Simulation summary

Within r²SCAN, tetragonal SeMoO6 (P4/mmm, #123) is found to have a computed band gap of 0.00 eV.
Within HSE06@PBE, Ga3As2Sb (Imm2) (-1% biaxial strain in the (100) plane) is found to have a computed band gap of 0.90 eV.
Within optB88-vdW, YLuF6 (P2/m) is found to have a computed band gap of 7.41 eV.
Within r²SCAN, orthorhombic TiLa2O5 is found to have a computed band gap of 3.88 eV.
Within LDA, Hg2BeTe3 (Imm2) is found to have a computed band gap of 0.00 eV.
A two-dimensional crystal of Ga2SeS was studied in PBE+D3(BJ), where its computed band gap equals 2.23 eV.
Within GFN1-xTB (tight binding), orthorhombic Si7C3 (Imm2, #44) (at p = 4 GPa) is found to have a computed band gap of 0.00 eV.
rhombohedral ZrSiC2 (R3m, #160) (+3.6% isotropic strain within the (0001) plane) was studied in GW (G₀W₀@PBE), where its computed band gap equals 1.53 eV.
Within PBE0@PBE, calcium magnesium metasilicate diopside is found to have a computed band gap of 7.81 eV.
Mg6SSe5 (Cm) was studied in vdW-DF-cx+U, where its computed band gap equals 2.63 eV.
InAlCdO4 (R3m) was studied in GGA-PBEsol, where its computed band gap equals 0.88 eV.
Within HSE06@PBE, rhombohedral KNbO3 (R3m) is found to have a computed band gap of 4.27 eV.
tetragonal GaZn2CuS4 (I-42m, #121) (+1.5% [001] uniaxial strain, lateral dimensions fixed) was studied in r2SCANh, where its computed band gap equals 2.48 eV.
Sn3SiC4 (P-43m) (+1% biaxial strain in the (001) plane, other dimensions held) was studied in GGA-PBE, where its computed band gap equals 1.59 eV.
Within LAK, cubic TiGe (F-43m, #216) (at the lattice parameters of SnGe) is found to have a computed band gap of 0.73 eV.
2H-silicon carbide (P6_3mc, #186) (-0.75% isotropic strain within the (0001) plane) was studied in GW (G₀W₀@LDA), where its computed band gap equals 3.11 eV. In experiments on unstrained SiC (2H, P63mc), the band gap is 3.3 eV (indirect).
NbPtTe4 (P2/m) (at 1.5 GPa) was studied in PBE+D3(BJ), where its computed band gap equals 0.00 eV.
Within GGA-PBE, NaYF4 (R-3m) is found to have a computed band gap of 6.74 eV.
Within r2SCAN+rVV10, trigonal In4Te2SeS (P3m1, #156) (+1% [11-20] uniaxial strain, lateral dimensions fixed) is found to have a computed band gap of 0.25 eV.
GeSi7 (Pmm2) (+3% shear strain between [100] and [010]) was studied in r²SCAN, where its computed band gap equals 0.51 eV.
Within rVV10, trigonal Bi8Se3Te (P3m1, #156) is found to have a computed band gap of 0.00 eV.
Within HSE06@PBE, Cs2AgInCl6 double perovskite (Fm-3m) (+2% uniaxial strain along [111]) is found to have a computed band gap of 2.27 eV.
cubic barium hydride (Fm-3m, #225) was studied in GGA-PBE, where its computed band gap equals 1.27 eV.
Within LDA (VWN), h-BN (P63/mmc) (+2.4% biaxial strain in the (0001) plane) is found to have a computed band gap of 3.18 eV. Measurements on unstrained BN (hexagonal, P63/mmc) find a band gap of 5.97 eV (single crystal).
Within GGA-PBE, Ge3Si3N8 (R-3m) is found to have a computed band gap of 2.51 eV.
Within PBE+D3(BJ), monoclinic PtZrS4 (P2/m, #10) (sheared by +4.5% between the [010] and [001] axes) is found to have a computed band gap of 0.46 eV.
monoclinic MoW3TeSe7 (Pm, #6) was studied in r²SCAN, where its computed band gap equals 0.00 eV.
Within LDA (VWN), cubic cupric oxide (Fm-3m, #225) (at the lattice parameters of NiO) is found to have a computed band gap of 0.00 eV.
Within LDA, tetragonal platinum dialuminide (I4/mmm, #139) (-3% biaxial strain in (001), no Poisson relaxation) is found to have a computed band gap of 0.00 eV. When unstrained PtAl2 (Fm-3m) is measured, the band gap is 0 eV (a metal, no gap).
Within SCAN, orthorhombic Zr3NbSi4 (Pmmm, #47) (at the lattice parameters of NbTi3Si4) is found to have a computed band gap of 0.00 eV.
Within GGA-PBE, tetragonal Cr2GdKO6 (P4/mmm, #123) (at the lattice parameters of KGdMo2O6) is found to have a computed band gap of 0.00 eV.
tetragonal Cu4Ag2Ni (I4mm, #107) was studied in vdW-DF-C09, where its computed band gap equals 0.00 eV.